First-principles data

DFT-r2SCAN run on near-interface Ga dangling bond backed by three N, SiO₂ on the polar faces of Al₀.₂₅Ga₀.₇₅N, 0.6 Å into the Al0.25Ga0.75N from interface 1, the metal face, (0001), of Al0.25Ga0.75N against SiO2, total charge 0, reaction: Ga• + HF → Ga-F + H (remark: one path at one site in one model; the released atom ends up bonded, not free; an end point may not be fully relaxed; a doubtful saddle; no saddle lies above both ends; more than one step, with one saddle converged; not checked against measurements) finished: transition-state energy relative to the isolated neutral dangling bond and gas-phase HF = -0.63 eV
RPBE run on dangling bond on a Ga atom back-bonded to two As and one O, near the interface between Al₂O₃ and In₀.₅Ga₀.₅As(001) terminated by cations, 0.5 Å into the In0.5Ga0.5As from interface 2, the lower cation-terminated (001) face of In0.5Ga0.5As against Al2O3, total charge 0, reaction: among the atoms of Ga• + HF, a step that breaks In-As, In-F, Al-O and O-H and forms Ga-F, In-H and Al-F (remark: one path at one site in one model; a more direct path may be much lower; not checked against measurements) finished: transition-state energy relative to the isolated neutral dangling bond and gas-phase HF = 0.83 eV